Calculated properties

| Crystal | Space group | Case | Functional | Result |
|---|---|---|---|---|
| Fe₂Sr₂OS₂Cl₂ | I4/mmm, no. 139 | +2% uniaxial strain along [001] | MACE-MPA-0 (machine-learned potential) | strain energy 1.880 meV per atom; σ_uniaxial (tensile > 0) 1.496 GPa |
| AlAu₃ | P6̄m2, no. 187 | - | WC | density of states N(E) averaged over approximately EF ± 0.2 eV 0.193 states/eV per atom; average Fermi velocity 9.427 10⁵ m/s |
| PdBaO₃ | P6₃mc, no. 186 | - | DFT-PBEsol | theoretical smallest direct gap 1.697 eV |
| Zn₄PtHf | P6/mmm, no. 191 | - | DFT-r2SCAN | formation enthalpy -0.4 eV per atom |
| MgTe | R3m, no. 160 | +1% biaxial strain in the (0001) plane, other dimensions held | mBEEF | strain energy 1.843 meV per atom; avg. in-plane stress (+ = tension) 0.869 GPa |
| NaCsSe | P6̄m2, no. 187 | on the lattice of CsNaS | DFT-HSE06 | average nearest-neighbor distance 3.053 Å; ⟨d⟩ from the Se site to its 3 NNs 2.715 Å |
| InSbGeTe₄ | R3m, no. 160 | - | B3LYP | theoretical smallest direct gap 1.393 eV |
| PbS₂ | Pnnm, no. 58 | - | DFT-r2SCAN | formation enthalpy -0.4 eV per atom |
| TaLaBa₂O₆ | C2/m, no. 12 | -3% biaxial strain in the (001) plane | DFT-r2SCAN | first-shell O bond distance (max.) 2.000 Å; (001) out-of-plane strain 3.145 % |
| In2Al3As4Sb | R3m | - | TASK | hole effective mass (harmonic mean over directions) 0.251 m_0 |
| Al₃Ni₄Ru₂Ge₃ | I4/mmm, no. 139 | - | SOGGA | density of states N(E) averaged over approximately EF ± 0.4 eV 0.429 states/eV per atom |
| tetragonal SnP | - | - | DFT-r2SCAN | C13 24.57 GPa; C33 91.48 GPa; C44 26.01 GPa; Voigt-Reuss-Hill Poisson ratio ν_VRH 0.239; isotropic aggregate VP 4.717 km/s; polycrystalline transverse sound velocity 2.761 km/s |
| FrCdICl2 | P4/mmm | - | LAK | volume 35 A^3/atom |
| Ti6GaSn2 | P-62m | - | HSE12s | volume 18 A^3/atom |
| NiAs-type TiSe | P6₃/mmc, no. 194 | +1% biaxial strain in the (11-20) plane | DFT-PBEsol | density of states N(E) averaged over approximately EF ± 0.2 eV 0.543 states/eV per atom; strain energy 2.438 meV per atom; avg. in-plane stress (+ = tension) 2.420 GPa |
| SrCAs2 | R-3m | - | DFT-PBEsol | theoretical bandgap 0.6 eV |